| Compound | Symmetry | Functional | Cell volume per atom [A^3/atom] |
|---|---|---|---|
| trigonal GaAl2P3 | P3m1, #156 | DFT-LDA | 19.9 |